First-principles data

With HSE06, we obtain for an orthorhombic CrIr2(001) slab (space group Cmcm) (d_slab = 4.2 Å) a calculated band gap of 0.00 eV. With HISS, we obtain for a cubic LaAgZn2(110) slab (space group Fm-3m) (d_slab = 12.1 Å) a calculated band gap of 0.00 eV. Calculations on wolframite-type iron orthovanadate with PBEsol+DMFT (remark: not the ground state) yield a calculated band gap of 1.32 eV. As measured, FeVO4 (phase I, P-1) has a band gap of 2.1 eV. Calculations on the (100) surface of LaCuS2 (space group Pnma) (21.5 Å film) with HSE06 yield a calculated band gap of 2.74 eV.